First-principles data

We ran r²SCAN+rVV10 on the reaction B-C + HBr → B-Br + H-C of one molecule with one B-C bond in amorphous SiBCN with 8% H (modelled as Si28B24N54C8H10) (at one 1.72 Å bond picked for a low transition state, with the attacked B bonded to 1 N and 2 C, and the leaving C to 4 B at angles of 87°, 109° and 119° to the bond) (remark: this method missed its lab check on reaction energies; the glass is a bond-switching model; this glass's gap and easiest reactions may be those of defects; the molecule splits at another bond first) and found that its reaction energy relative to the gas-phase molecule and the pristine glass (negative = exothermic) is -0.97 eV.